At the DD-r2SCAN level, the sulfur–hydrogen complex (S_C–Hᵢ) in diamond (carbon) (spin state with total moment 1 μB for defect charge 0 and 0 μB for defect charge -1) shows a ΔQ (0/-1) of 0.74 amu^½ Å and a maximum atomic displacement between charge states 0 and -1 of 0.10 Å. At the harmonic transition-state theory on rev-vdW-DF2 level, ligand detachment on Al-terminated NiAl(100) (Al(N(CH₃)₂) → Al + N(CH₃)₂, all species adsorbed) (remark: this method missed its lab check on barriers) shows a log10 k_fwd (s⁻¹) at 200 °C of 5.4, a log10 k_fwd (s⁻¹) at 300 °C of 6.8, a log10 k_fwd (s⁻¹) at 400 °C of 7.8 and a log10(k_rev/s⁻¹) at 300 °C, per site at unit coverages of 2.9. According to r2SCAN, C substituting for Si near the SiO₂/4H-SiC interfaces on the (0001) and (000-1) faces, model 3 (in 4H-SiC, 6.4 Å from C-face SiO₂/4H-SiC(0001̄) interface 2, site coordinated by 4 C) (remark: one site in one model; the same calculation in HSE06 missed its lab check) has an effective Hubbard correlation energy U of the defect at charge 0 of 3.83 eV. According to r2SCAN, dissolved Cr in nickel monosilicide [Pnma] (Δμ_i ≤ 0 and vacancy E_f ≥ 0 as the only bounds on the rich limits, no limits from other compounds) (remark: not checked against measurements) has an equilibrium interstitial diffusion activation energy Q in the Ni-rich limit, measured from its lowest-energy site of 3.79 eV and an equilibrium interstitial diffusion activation energy Q in the Si-rich limit, measured from its lowest-energy site of 4.16 eV. According to LAK on r2SCAN geometries, an H atom (neighbours Zn at 1.54 Å (which has 3 O); nearest O at 2.44 and 2.61 Å) at an O vacancy with one H 2.5 Å away (charge -1; as H on metal; the missing O was bonded to 2 In and 2 Zn; the metals nearest to the vacant site are In at 1.7 Å, Zn at 1.8 Å, In at 2.1 Å, Zn at 2.3 Å and Ga at 3.4 Å) in low-density amorphous InGaZnO₄ (5.24 g/cm³) (remark: such values missed their lab check, which had only other elements; a learned potential made the glass; it may ionize in a larger cell; metals trap two of the electrons, and in HSE06 such forms are almost never as stable as charge +1) has a ²H QCC (C_Q) of 0.075 MHz and an EFG tensor asymmetry of 0.04. At the HSE06 ΔSCF on r2SCAN geometries level, an O atom (of a hydroxyl; neighbours Ga at 1.90 Å (which has 3 O), Zn at 1.95 Å (4 O); H at 0.988 Å; 0.99 Å from the defect) at interstitial H (charge -1; as a hydroxyl; nearest metals Ga at 2.3 Å, Zn at 2.5 Å, Ga at 2.7 Å, Zn at 2.8 Å and Ga at 2.9 Å) in Ga-Zn-O in the amorphous phase (Ga:Zn at. ratio 2:1) (remark: a learned potential made the glass; metals trap two of the electrons; without the cell's charged background, about 0.2 eV higher per unit of positive charge) shows a ΔE_B(O 1s) with respect to the pristine-film O average of 0.49 eV. At the PBEsol on HSE06 geometries level, La on Zr's site next to W on Hf's site in HfZrO4 [Pc] (polar orthorhombic phase, Hf and Zr in alternate (001) planes, charge 0, spin 1/2, about C1 symmetry, nucleus: Zr with 7 O at 2.03 to 2.26 Å, 3.46 Å from the atom with the most spin) (remark: not checked against measurements) shows an e²qQ/h (⁹¹Zr) of 23.9 MHz. According to transition-state theory on PBEsol with r2SCAN+rVV10's prefactor, a single gallium adatom on a bare GaAs(110) surface (remark: the same calculation in r2SCAN+rVV10 missed its lab check on barriers) has a site-to-site jump frequency per path along the easiest direction at 25 °C of 1.8e+08 s⁻¹, a site-to-site jump frequency per path along the easiest direction at 100 °C of 1.1e+09 s⁻¹, a site-to-site jump frequency per path along the easiest direction at 250 °C of 9.2e+09 s⁻¹ and a site-to-site jump frequency per path along the easiest direction at 400 °C of 2.9e+10 s⁻¹. At the DD-PBE0 on r2SCAN geometries level, an extra Ir atom in amorphous SiOₓ with x = 1.5 (defect charge 0, energetically preferred site of each cell, arithmetic mean over cells) (remark: not checked against measurements; the glass is a bond-switching model) shows an E_sol vs. isolated Ir atom of -4.92 eV. According to HSE06, Cr on Ge's site in rutile GeO2 [P42/mnm] (net spin 2 μB at charge 0 and 3 μB at charge -1) (remark: such energies were too low in their lab check) has a vertical emission energy for radiative electron capture at charge state 0 of 1.35 eV, a vertical photoionization energy for electron emission from charge state -1 of 3.09 eV, a classical (Franck-Condon) emission energy for radiative hole capture at charge -1 of 0.68 eV and a vertical excitation energy from the VBM to the defect level, initial charge state 0 of 2.42 eV. According to r2SCAN ΔSCF on r2SCAN+rVV10 geometries, a C atom (bonded to H, O and 2 C) of intact adsorbed AlMe2(OiPr) on β-Si3N4(0001) with 6.0 OH and 6.0 NH per nm² (coverage 0.67 per nm²) (remark: not checked against measurements; the surface is metastable, as it has a lower form) has an E_B(C 1s) − E_B(C 1s of C bonded to H, O and 2 C in gaseous AlMe2(OiPr)) of -0.18 eV, an initial-state part of the C 1s shift (relative to C bonded to H, O and 2 C in gaseous AlMe2(OiPr)) of 0.71 eV and a screening (final-state) part of the C 1s binding-energy shift vs. C bonded to H, O and 2 C in gas-phase dimethylaluminum isopropoxide of -0.89 eV. According to r2SCAN+rVV10, the ligand transfer O* + CH3COCl → O-CO(CH3)* + Cl*, which hands Cl to a top Zn atom (originally bonded to 3 O) on bare wz-ZnO(101̄0) (1.34 nm² surface cell) (remark: not checked against measurements; no saddle was found; the barrier from the intact adsorbed state is unknown) has an activation barrier relative to the initial state of 0.00 eV.